Calculated properties

orthorhombic LaSi3N5 [P2_12_12_1] by r2SCAN → refractive index for light polarized along the a axis 2.238, refractive index nb (E ∥ b) 2.233, refractive index for polarisation parallel to the c-axis 2.223
monoclinic CaMnTi(PO4)3 [Cc] by r2SCAN+U → rms vibrational amplitude of Ti in the a direction at 298 K 0.071 Å, r.m.s. amplitude of vibration of titanium parallel to the b axis at 298 K 0.071 Å, rms vibrational amplitude of titanium in the c direction at 298 K 0.066 Å, rms vibrational amplitude of P in the a direction at 298 K 0.068 Å, r.m.s. amplitude of vibration of phosphorus parallel to the b axis at 298 K 0.068 Å, rms vibrational amplitude of phosphorus in the c direction at 298 K 0.071 Å
Si7C [P-43m], at 300 K by r2SCAN → κL 87 W/m-K, isotopically pure lattice thermal conductivity 92 W/m-K, κ_lat (grain size 100 nm) 30 W/m-K, lattice component of thermal diffusivity 48 mm²/s, isochoric heat capacity Cv 1.81 MJ/(m³ K), heat-capacity-weighted anharmonic linewidth-to-frequency ratio in percent 0.35
tetragonal MgIn2GeN4 [I-42m], at 300 K by r2SCAN → grain-interior phonon thermal conductivity parallel to a at 100 nm grain size 21 W/m-K, lattice thermal conductivity along the b axis within a single 100 nm grain 21 W/m-K, grain-interior phonon thermal conductivity parallel to c at 100 nm grain size 16 W/m-K